Simulation summary

| crystal | system | method | surface-normal KE of Mg (t = 5.45 fs) [eV] | surface-normal KE of Mg (t = 11.26 fs) [eV] | surface-normal KE of Mg (t = 16.7 fs) [eV] | surface-normal KE of Mg (t = 24.54 fs) [eV] | surface-normal KE of Mg (t = 34.73 fs) [eV] | surface-normal KE of Mg (t = 45.5 fs) [eV] |
|---|---|---|---|---|---|---|---|---|
| bare MgO(100) | recoil ejection of Mg from the surface, kick along the outward normal to the Mg atom, which has 5 Mg-O bonds to the surface and lies 0.04 Å below the highest atom, 1.41 nm² cell at 0 K, one trajectory after a recoil of 12.64 eV | r²SCAN molecular dynamics | 11.71 | 9.57 | 7.25 | 4.43 | 2.63 | 1.66 |